Calculated properties

compound; space group; case; theory; remark; E_surf [J/m2]
AgCuHgGeTe4; I-4; (110) surface; r²SCAN; -; 0.3
AlSbO3; R3m; (11-20) surface; LDA; -; 1.4
cubic ZrSi26C27(100) surface; F-43m, #216; -; r²SCAN; may be polar; 3.5
triclinic Sr16SnSi7O32(111) surface; P1, #1; -; r²SCAN; -; 0.9
Ca16Ge15SiO48; P-1; (011) surface; r²SCAN; -; 1.3
orthorhombic Ni8ZnSi2(010) surface; Immm, #71; nonmagnetic calculation; r²SCAN; -; 2.3
monoclinic BiS2(311) surface; C2/m, #12; -; r2SCAN+D4; -; 0.5
triclinic Pb2B2O5(010) surface; P1, #1; -; r²SCAN; -; 0.5